Computed values

the gas-phase reaction Al(CH3CH(CH3)O)(C2H5)2 → Al(CH3CH(CH3)O)(C2H5)(CH2) + CH3 / PBE0-D3(BJ) (remark: not checked against measurements) / enthalpy of reaction at 298 K: 338.9 kJ mol⁻¹ / reaction entropy at 298 K and 1 bar: 167 J/(mol K)
the gas-phase reaction Ir(MeCp)(CO)2 + H2 → IrH(CO)2 + MeCpH / CCSD(T)//PBE0-D3(BJ) (remark: not checked against measurements) / enthalpy of reaction at 298 K: 210.1 kJ mol⁻¹
gas-phase reaction BH2(SiMe3) → BH + SiHMe3 / CCSD(T)//PBE0-D3(BJ) (remark: not checked against measurements) / enthalpy of reaction at 298 K: 297.5 kJ mol⁻¹
gas-phase reaction Al(acac)Cl2 → Al(CH3C(O)CHC(CH2)O)Cl2 + H, acac: acetylacetonate / r2SCAN-D4//PBE0-D3(BJ) (remark: not checked against measurements) / enthalpy of reaction at 298 K: 370.0 kJ mol⁻¹
bimolecular gas-phase insertion step SiF2 + Zn(CH3)2 → Zn(SiF2CH3)(CH3) / PBE0-D3(BJ)//ωB97X-D3(BJ) / ΔH_rxn at 298 K: -180.4 kJ mol⁻¹
the gas-phase ligand exchange WF6 + AlCl3 → WClF5 + AlCl2F / r2SCAN-D4//ωB97X-D3(BJ) (remark: not checked against measurements) / ΔH_rxn at 298 K: 13.9 kJ mol⁻¹
protolysis reaction AlF3(g) + (CH3)2NNH2(g) → Al(CH3N(CH3)NH)F2(g) + HF(g) / PW6B95-D3(BJ)//ωB97X-D3(BJ) / ΔH_rxn at 298 K: 53.0 kJ mol⁻¹
gas-phase reaction Mo(OtBu)6 + H2O → Mo(OH)(OtBu)5 + tBuOH / r2SCAN-D4//PBE0-D3(BJ) (remark: not checked against measurements) / enthalpy of reaction at 298 K: -5.7 kJ mol⁻¹
gas-phase reaction SiH2I2 → SiHI + HI / ωB97M-V//PBE0-D3(BJ) / enthalpy of reaction at 298 K: 246.5 kJ mol⁻¹ / Gibbs free energy of reaction at 298 K and 1 bar: 201 kJ mol⁻¹ / Gibbs free energy of reaction at 500 K and 1 bar: 170 kJ mol⁻¹ / Gibbs free energy of reaction at 700 K and 1 bar: 139 kJ mol⁻¹
gas-phase reaction MoCl4 + SiH4 → MoHCl3 + SiH3Cl / ωB97M(2)//PBE0-D3(BJ) (remark: not checked against measurements) / enthalpy of reaction at 298 K: 25.4 kJ mol⁻¹
the gas-phase oxidative addition Rh(CH2CHCH2)(CO) + HCl → RhH(CH2CHCH2)Cl(CO) / ωB97M-V//ωB97X-D3(BJ) (remark: this method missed its lab check on transition metals' reaction enthalpies) / ΔH_rxn at 298 K: -102.0 kJ mol⁻¹ / reaction Gibbs energy ΔrG at 100 °C and 1 bar: -48.7 kJ mol⁻¹ / reaction Gibbs energy ΔrG at 200 °C and 1 bar: -34.3 kJ mol⁻¹ / reaction Gibbs energy ΔrG at 300 °C and 1 bar: -19.9 kJ mol⁻¹ / reaction Gibbs energy ΔrG at 400 °C and 1 bar: -5.6 kJ mol⁻¹
gas-phase reaction MoO2Br → MoO2 + Br / PBE0-D3(BJ) (remark: not checked against measurements) / enthalpy of reaction at 298 K: 379.7 kJ mol⁻¹ / reaction entropy at 298 K and 1 bar: 119 J/(mol K)
gas-phase reaction SiBrI3 → SiI3 + Br / PBE0-D3(BJ) (remark: not checked against measurements) / enthalpy of reaction at 298 K: 336.5 kJ mol⁻¹ / reaction entropy at 298 K and 1 bar: 143 J/(mol K)
the gas-phase reaction Al(EtCp)Cl2 → Al(cyclo[C(CH2)CHCHCHCH])Cl2 + CH3 / ωB97M-V//PBE0-D3(BJ) (remark: not checked against measurements) / enthalpy of reaction at 298 K: 340.2 kJ mol⁻¹
gas-phase reaction SiH3N(CH3)2 → SiH2N(CH3)2 + H / ωB97M-V//PBE0-D3(BJ) (remark: not checked against measurements) / enthalpy of reaction at 298 K: 374.4 kJ mol⁻¹
gas-phase ligand exchange Ir(EtCp)(cod) + Al(CH3)3 → Ir(CH3)(cod) + Al(EtCp)(CH3)2, cod: 1,5-cyclooctadiene / r2SCAN-D4//ωB97X-D3(BJ) (remark: not checked against measurements) / ΔH_rxn at 298 K: 162.3 kJ mol⁻¹
the gas-phase ligand exchange Ru(Me-amd)2(CO)2 + Si2H6 → RuH(Me-amd)(CO)2 + CH3NC(CH3)N(CH3)SiH2SiH3, Me-amd: N,N'-dimethylacetamidinate / PBE0-D3(BJ)//ωB97X-D3(BJ) (ωB97X-V for some structures) (remark: not checked against measurements) / ΔH_rxn at 298 K: 7.5 kJ mol⁻¹
homogeneous gas-phase protolytic reaction between HfF4 and HCOOH producing Hf(HCOO)F3 and HF / PBE0-D3(BJ)//ωB97X-D3(BJ) (remark: the same calculation in ωB97M-V missed its lab check on transition metals' reaction enthalpies) / ΔH_rxn at 298 K: 12.8 kJ mol⁻¹
the gas-phase protolysis AlCl3 + CH3CH(CH3)OH → Al(CH3CH(CH3)O)Cl2 + HCl / CCSD(T)//ωB97X-D3(BJ) / ΔH_rxn at 298 K: 11.4 kJ mol⁻¹
gas-phase reaction SiHF3 → SiF3 + H / r2SCAN+rVV10//PBE0-D3(BJ) (remark: not checked against measurements) / enthalpy of reaction at 298 K: 398.4 kJ mol⁻¹
gas-phase conversion of IrCl3 to Ir(SiH3)Cl2 via silylation by SiH4 with release of HCl / ωB97M-V//ωB97X-D3(BJ) (remark: not checked against measurements; strong spin-orbit coupling is left out) / ΔH_rxn at 298 K: -94.1 kJ mol⁻¹ / reaction Gibbs energy ΔrG at 100 °C and 1 bar: -97.4 kJ mol⁻¹ / reaction Gibbs energy ΔrG at 200 °C and 1 bar: -98.3 kJ mol⁻¹ / reaction Gibbs energy ΔrG at 300 °C and 1 bar: -99.3 kJ mol⁻¹ / reaction Gibbs energy ΔrG at 400 °C and 1 bar: -100.4 kJ mol⁻¹
gas-phase oxidative addition Ru(C2H5)Cp(CO) + CH4 → RuH(C2H5)(CH3)Cp(CO) / r2SCAN-D4//ωB97X-D3(BJ) (remark: the same calculation in ωB97M-V missed its lab check on transition metals' reaction enthalpies) / ΔH_rxn at 298 K: 49.9 kJ mol⁻¹
the gas-phase reaction TaCl4(NHtBu) → TaCl4(NH2) + Me2C=CH2 / PBE0-D3(BJ) (remark: not checked against measurements) / enthalpy of reaction at 298 K: 69.0 kJ mol⁻¹ / reaction entropy at 298 K and 1 bar: 173 J/(mol K)
gas-phase reaction ZrCl3(OiPr) → ZrCl3(OH) + propene / ωB97M-V//PBE0-D3(BJ) (remark: not checked against measurements) / enthalpy of reaction at 298 K: 78.5 kJ mol⁻¹ / Gibbs free energy of reaction at 298 K and 1 bar: 29 kJ mol⁻¹ / Gibbs free energy of reaction at 500 K and 1 bar: -8 kJ mol⁻¹ / Gibbs free energy of reaction at 700 K and 1 bar: -46 kJ mol⁻¹
the gas-phase oxidative addition RhCl(PF3) + H2 → RhH2Cl(PF3) / r2SCAN-D4//ωB97X-D3(BJ) (remark: the same calculation in ωB97M-V missed its lab check on transition metals' reaction enthalpies) / ΔH_rxn at 298 K: -153.3 kJ mol⁻¹
homogeneous gas-phase protolytic reaction between WCl5 and HI producing WCl4I and HCl / CCSD(T)//ωB97X-D3(BJ) (remark: the same calculation in ωB97M-V missed its lab check on transition metals' reaction enthalpies; strong spin-orbit coupling is left out) / ΔH_rxn at 298 K: -11.3 kJ mol⁻¹
the gas-phase ligand exchange IrCl3 + Zn(C2H5)2 → Ir(C2H5)Cl2 + Zn(C2H5)Cl / PW6B95-D3(BJ)//ωB97X-D3(BJ) (remark: not checked against measurements; a species has a lower, rearranged form; strong spin-orbit coupling is left out) / ΔH_rxn at 298 K: -174.3 kJ mol⁻¹
gas-phase addition Ta((CH3)3CN)(N(CH3)2)3 + H2 → TaH((CH3)3CNH)(N(CH3)2)3 / PW6B95-D3(BJ)//ωB97X-D3(BJ) (remark: not checked against measurements) / ΔH_rxn at 298 K: 19.1 kJ mol⁻¹
gas-phase conversion of SiCl4 to Si2Cl6 via silylation by SiHCl3 with release of HCl / CCSD(T)//ωB97X-D3(BJ) (remark: not checked against measurements) / ΔH_rxn at 298 K: 91.1 kJ mol⁻¹
gas-phase reaction Ge(OMe)4 + H2O → Ge(OH)(OMe)3 + MeOH / ωB97M-V//PBE0-D3(BJ) (remark: not checked against measurements) / enthalpy of reaction at 298 K: 1.7 kJ mol⁻¹ / Gibbs free energy of reaction at 298 K and 1 bar: -7 kJ mol⁻¹ / Gibbs free energy of reaction at 500 K and 1 bar: -14 kJ mol⁻¹ / Gibbs free energy of reaction at 700 K and 1 bar: -21 kJ mol⁻¹
gas-phase reaction NbH3Cp2 → NbH2Cp2 + H / RPBE//PBE0-D3(BJ) (remark: not checked against measurements) / enthalpy of reaction at 298 K: 235.7 kJ mol⁻¹
gas-phase reaction SiBr(CH3)3 → SiBr(CH3)2 + CH3 / ωB97M(2)//PBE0-D3(BJ) (remark: not checked against measurements) / enthalpy of reaction at 298 K: 392.8 kJ mol⁻¹